Simulation summary

We ran DFT-LDA on a periodically repeated stack of (001)-oriented TiO2 and ZrO2 layers on a common anatase lattice (1 and 1 cation planes in turn, stress-free, space group C2, the ideal anatase cell's axes a ≤ b) (remark: not checked against measurements) and found that its lattice parameter along the a axis is 3.872 Å, its unit-cell dimension b is 3.872 Å, its c-axis lattice constant is 10.017 Å, its V/f.u. is 37.55 Å³ and its max. cell-angle deviation from 90° is 0.6 deg.

We ran r2SCAN meta-GGA on ScPtP [Pnma] (axes b < a < c) and found that its unit-cell edge length a is 6.675 Å, its unit cell dimension b is 3.829 Å and its c-axis lattice parameter is 7.412 Å.